According to HSE06, as a correction to r²SCAN+rVV10, K2O3Te (0001) [P-3, No. 147] (against: Si) (remark: about 0.6 eV more on a face of like energy) has an ionisation potential at the HSE06 level of 4.65 eV and an EA (HSE06) of -0.09 eV.
At the HSE06, as a correction to r²SCAN+rVV10 level, HgOS (011) [Ama2, No. 40] shows an ionisation potential at the HSE06 level of 7.30 eV and an EA (HSE06) of 4.30 eV.
According to HSE06, as a correction to r²SCAN, calcium ferrite-type Al2MgO4 (001) (against: GaN) has an ionisation potential at the HSE06 level of 8.42 eV and an EA (HSE06) of 1.24 eV.
At the HSE06, as a correction to r²SCAN+rVV10 level, a (001) slab of lead uranium oxide (Pb2UO5) [C2/c, No. 15] (against: water) shows an ionisation potential at the HSE06 level of 6.03 eV and an EA (HSE06) of 2.81 eV.
According to HSE06, as a correction to r²SCAN+U+rVV10, a (131) slab of sodium nickel tantalum oxide (Na3Ni2TaO6) [C2/m, No. 12] (against: Si) has an ionisation potential at the HSE06 level of 5.63 eV and an EA (HSE06) of 0.76 eV.
According to HSE06, as a correction to r²SCAN+rVV10, LuO4Y (11-1) [P2_1/m, No. 11] has an ionisation potential at the HSE06 level of 6.68 eV and an EA (HSE06) of 0.83 eV.
At the HSE06, as a correction to r²SCAN+rVV10 level, the (010) surface of Cs2LiAlAs2 [Ibam] shows an ionisation potential at the HSE06 level of 1.62 eV and an electron affinity χ of the lowest-energy surface calculated with HSE06 of -0.51 eV.
At the HSE06, as a correction to r²SCAN+rVV10 level, Rb4SSe (101) [P4/mmm, No. 123] shows an ionisation potential at the HSE06 level of 3.46 eV and an electron affinity χ of the lowest-energy surface calculated with HSE06 of 0.65 eV.
Measurements on As2CdSi (chalcopyrite, I-42d) find an electron affinity of 3.85 eV. At the HSE06, with the vacuum from r²SCAN+rVV10 level, chalcopyrite As2CdSi (110) (against: TiO2) shows an ionisation potential at the HSE06 level of 5.30 eV and an EA (HSE06) of 3.79 eV.
According to HSE06, as a correction to r²SCAN, orthorhombic BNdO3 (101) (against: SiC) (remark: 4f levels left out) has an ionisation potential at the HSE06 level of 6.74 eV and an EA (HSE06) of 0.35 eV.
At the HSE06, as a correction to r²SCAN+rVV10 level, BaCdMoO6Sr (0001) [R-3, No. 148] (against: GaAs) (remark: about 1.2 eV more on a face of like energy) shows an ionisation potential at the HSE06 level of 5.64 eV and an EA (HSE06) of 1.87 eV.
At the HSE06, as a correction to r²SCAN+rVV10 level, a (010) slab of lanthanum gallium nitride (La2GaN3) [C2/c, No. 15] (against: GaN) (remark: about 1.5 eV more on a face of like energy) shows an ionisation potential at the HSE06 level of 2.73 eV and an EA (HSE06) of 0.10 eV.
At the HSE06, as a correction to r²SCAN+rVV10 level, B2O6Zn3 (110) [P-1, No. 2] (against: CdTe) shows an ionisation potential at the HSE06 level of 8.03 eV and an EA (HSE06) of 3.11 eV.
At the HSE06, as a correction to r²SCAN+rVV10 level, a (01-12) slab of cadmium nickel fluoride (CdNiF6) [R-3, No. 148] shows an ionisation potential at the HSE06 level of 11.32 eV and an electron affinity χ of the lowest-energy surface calculated with HSE06 of 7.34 eV.
At the HSE06, as a correction to r²SCAN+rVV10 level, a (010) slab of radium cadmium oxide (Ra2CdO3) [Imm2, No. 44] shows an ionisation potential at the HSE06 level of 1.32 eV and an electron affinity χ of the lowest-energy surface calculated with HSE06 of -0.52 eV.
According to HSE06, with the vacuum from r²SCAN+rVV10, the (001) surface of TlGaCl6 [P-1] has an ionisation potential at the HSE06 level of 8.95 eV and an electron affinity χ of the lowest-energy surface calculated with HSE06 of 7.32 eV.
At the HSE06, as a correction to r²SCAN+rVV10 level, the (001) surface of MnV4O8(AsO4)3 [P-4] shows an ionisation potential at the HSE06 level of 9.09 eV and an electron affinity χ of the lowest-energy surface calculated with HSE06 of 6.36 eV.
At the HSE06, as a correction to r²SCAN+rVV10 level, Ca2GeSe4 (100) [Pnma, No. 62] (against: water) (remark: about 0.6 eV less on a face of like energy) shows an ionisation potential at the HSE06 level of 6.95 eV and an EA (HSE06) of 4.18 eV.
According to HSE06, with the vacuum from r²SCAN+rVV10, β-Ag3O4V (110) has an ionisation potential at the HSE06 level of 7.15 eV and an electron affinity χ of the lowest-energy surface calculated with HSE06 of 5.17 eV.
At the HSE06, with the vacuum from r²SCAN+rVV10 level, V2O5·3H2O (20-1) [C2, No. 5] shows an ionisation potential at the HSE06 level of 8.38 eV and an electron affinity χ of the lowest-energy surface calculated with HSE06 of 6.78 eV.
At the HSE06, as a correction to r²SCAN+rVV10 level, the (10-1) surface of LaAcN2 [Cm] shows an ionisation potential at the HSE06 level of 2.77 eV and an EA (HSE06) of 1.29 eV.
When Cs2O (R-3m) is measured, the electron affinity is 0.6 eV (n-type). At the HSE06, as a correction to r²SCAN+rVV10 level, the (0001) surface of Cs2O [P63/mmc] (remark: the crystal distorts in a learned potential) shows an ionisation potential at the HSE06 level of 1.90 eV and an electron affinity χ of the lowest-energy surface calculated with HSE06 of -0.43 eV.
According to HSE06, as a correction to r²SCAN, Bi2O12PbSi3Sr2 (1-10) [P-1, No. 2] (against: InP) (remark: a learned potential puts a cut that couldn't be used 0.16 J/m² lower) has an ionisation potential at the HSE06 level of 5.76 eV and an EA (HSE06) of 1.88 eV.
At the HSE06, as a correction to r²SCAN+rVV10 level, BrCl2In (111) [Fddd, No. 70] (against: GaN) shows an ionisation potential at the HSE06 level of 8.72 eV and an EA (HSE06) of 4.57 eV.
At the HSE06, as a correction to r²SCAN+U+rVV10 level, O10P2TiW (001) [P4/n, No. 85] shows an ionisation potential at the HSE06 level of 9.54 eV and an electron affinity χ of the lowest-energy surface calculated with HSE06 of 5.29 eV.
At the HSE06, as a correction to r²SCAN+rVV10 level, a (0001) slab of thallium dysprosium selenide (TlDySe2) [R-3m, No. 166] (remark: 4f levels left out) shows an ionisation potential at the HSE06 level of 3.72 eV and an electron affinity χ of the lowest-energy surface calculated with HSE06 of 2.18 eV.
At the HSE06, as a correction to r²SCAN+rVV10 level, the (001) surface of In(NO3)(OH)F [C2/m] (remark: the crystal distorts in a learned potential) shows an ionisation potential at the HSE06 level of 8.89 eV and an electron affinity χ of the lowest-energy surface calculated with HSE06 of 3.71 eV.
At the HSE06, as a correction to r²SCAN level, Bi6O20P4Pb (001) [P-1, No. 2] (against: InP) (remark: about 0.9 eV less on a face of like energy) shows an ionisation potential at the HSE06 level of 7.31 eV and an EA (HSE06) of 2.54 eV.
At the HSE06, as a correction to r²SCAN+rVV10 level, a (10-14) slab of potassium yttrium telluride (KYTe2) [R-3m, No. 166] shows an ionisation potential at the HSE06 level of 4.91 eV and an electron affinity χ of the lowest-energy surface calculated with HSE06 of 2.93 eV.
At the HSE06, as a correction to r²SCAN+rVV10 level, Al4BiF30In4Li (11-1) [P-1, No. 2] (remark: about 0.4 eV more on a face of like energy) shows an ionisation potential at the HSE06 level of 11.26 eV and an EA (HSE06) of 7.30 eV.
At the HSE06, as a correction to r²SCAN+rVV10 level, Cl9H4Mn2NRb4 (001) [I-4m2, No. 119] (against: CdTe) shows an ionisation potential at the HSE06 level of 6.09 eV and an EA (HSE06) of 0.87 eV.
According to HSE06, as a correction to r²SCAN+rVV10, a (001) slab of cesium magnesium zinc arsenide (Cs3Mg2ZnAs3) [Pmmn, No. 59] has an ionisation potential at the HSE06 level of 1.45 eV and an electron affinity χ of the lowest-energy surface calculated with HSE06 of 0.05 eV.